DFT results

Task: estimate the r2SCAN result for LiThCuP2 in P-3m1.
Answer: heat of formation -1.0 eV atom⁻¹

Q: What does r2SCAN give for LiBe2BS4 in I-42m?
A: The heat of formation is -1.0 eV atom⁻¹.

Task: estimate the PBEsol result for LiCu3S in P4/nmm.
Answer: heat of formation -0.4 eV atom⁻¹

Task: estimate the r2SCAN result for Rb2PbGeBr6 in Pc.
Answer: heat of formation -1.3 eV atom⁻¹

Q: What does r2SCAN give for ThIrSi in I4_1md?
A: The heat of formation is -1.1 eV atom⁻¹.

Task: estimate the r2SCAN result for ScMg7 in R-3m.
Answer: heat of formation 0.0 eV atom⁻¹

Task: estimate the HSE06 result for NiAs-type MgSe.
Answer: heat of formation -1.4 eV atom⁻¹
Measurements on MgSe (NaCl type (B1), Fm-3m) find a formation enthalpy of -272 kJ/mol (298 K).

Q: What does r2SCAN+rVV10 give for Ba2NH in P-3m1?
A: The heat of formation is -0.7 eV atom⁻¹.

Task: estimate the PBE result for ZrOs2 in I4/mmm.
Answer: heat of formation 0.2 eV atom⁻¹

Task: estimate the PBEsol result for Y3Pd2Pt4In3 in C2/m.
Answer: heat of formation -0.9 eV atom⁻¹

Q: What does r2SCAN give for TaMo2S6 in Cm?
A: The heat of formation is -1.0 eV atom⁻¹.

Q: What does PBE0 give for cotunnite-type ZrO2 in Pnma?
A: The heat of formation is -3.5 eV atom⁻¹.
When ZrO2 (phase not stated) is measured, the formation enthalpy is -1080 kJ/mol (298 K).